Calculated properties

intermetallic Nb₅W₂ (100) in I4/mmm, no. 139 (4.8 Å thin film) was studied in r2SCAN+SOC (remark: doubtful: it includes the strain energy of another functional's geometry), where its E_surf equals 2.90 J/m².
intermetallic Ti₂Mo₂Ru in I4/mmm, no. 139 was studied in rMS-RPBEl (remark: doubtful: it includes the strain energy of another functional's geometry), where its ΔH_f equals -0.44 eV atom⁻¹.
Within MS0, Hf₂BN in P2₁/m, no. 11 is found to have a D(E) averaged from about 0.4 eV below to about 0.4 eV above E_F of 0.270 states/eV per atom.
RbHS (112̄0) in R3m, no. 160 (7.7 Å thin film) was studied in r2SCAN+D3(BJ), where its electron affinity χ equals 1.24 eV.
Within HSE06, a Br_Te center (site 3 of 3) in BaAg₂GeSeTe₃ in P1, no. 1 (1-in-12 replacement) is found to have a theoretical HOMO-LUMO gap of 0.000 eV.
Within HSE06, I substituting for Br in Y3O4Br in Cmcm (25% I) is found to have a unit cell dimension a of 4.076 Å, a b-axis lattice constant of 11.74 Å, a lattice parameter c of 11.60 Å, a mean distance between the dopant and its 24 nearest neighbours of 3.616 Å and a relative change in mean atomic volume of 0.800 %.
Within PBEsol, a (100)-oriented surface of SrIr₂As₂ (strontium iridium arsenide) in I4/mmm, no. 139 (6.1 Å thin film) is found to have a D(E) averaged from about 0.2 eV below to about 0.2 eV above E_F of 0.544 states/eV per atom.
An atomically thin sheet of PtSe₂Br₂ in C2/m, no. 12 (1-layer) was studied in r2SCAN+rVV10, where its ΔH_f equals -0.44 eV atom⁻¹.
Within r2SCAN, a Sn_Al center (site 2 of 2) in intermetallic Ti₄CuAl₃ in P4/mmm, no. 123 (1-in-12 replacement) is found to have a unit cell dimension a of 2.826 Å, a lattice parameter c of 15.76 Å, a mean distance between the dopant and its 12 nearest neighbours of 2.892 Å and a relative change in mean atomic volume of 1.139 %.
Within r2SCAN, a Be_Te× center in BeZnTe₂ (beryllium zinc telluride) in P4̄m2, no. 115 (supercell size: 32 atoms) is found to have a total spin moment m_s of the cell of 2 Bohr magnetons and a largest on-site spin moment of 0.452 Bohr magnetons.
intermetallic AgZn₄ in I4/m, no. 87 was studied in SCAN+rVV10, where its D(E) averaged from about 0.2 eV below to about 0.2 eV above E_F equals 0.262 states/eV per atom.
Within PBEsol, ZrPd2O6 in P-31m (remark: without LO-TO splitting) is found to have a highest phonon wavenumber at q = 0 (without LO–TO splitting) of 717 cm⁻¹.
Cd substituting for Zn in Pd9Cu2Zn in P4/mmm (1 in 4) was studied in r2SCAN, where its unit cell dimension a equals 3.860 Å, its lattice parameter c equals 11.57 Å, its mean distance between the dopant and its 12 nearest neighbours equals 2.788 Å and its relative change in mean atomic volume equals 0.805 %.
Within PBEsol+DMFT, a sheet of GeTiSe3 in R-3 (1 layer) is found to have a theoretical electronic band gap of 0.00 eV.
Within MS1, CrBO₄ in I4̄, no. 82 is found to have an electron band mass of 4.93 m_0.
Cs₂ReFBr₅ (100) in I4mm, no. 107 (14.9 Å thin film) was studied in optPBE-vdW (remark: not the ground state; doubtful: it includes the strain energy of another functional's geometry), where its E_surf equals 0.19 J/m².